{"compound": "hexagonal LiBa2CuP2", "space_group": "P-6m2", "system": "(11-20) surface, t_film = 8.6 Å", "method": "DFT (LDA)", "electron affinity [eV]": 2.4}
{"compound": "Nb3TeCl7", "system": "sheet", "method": "DFT (LDA)", "remark": "doubtful", "electron affinity [eV]": 4.9}
{"compound": "tetragonal K2PtH4", "space_group": "P42/mnm", "system": "(100) surface, t_film = 13.9 Å", "method": "hybrid DFT (HSE06)", "electron affinity [eV]": 1.4}
{"compound": "rhombohedral RbBrF2", "space_group": "R-3m", "system": "(11-20) surface, t_film = 9.1 Å", "method": "DFT (PBEsol)", "electron affinity [eV]": 3.2}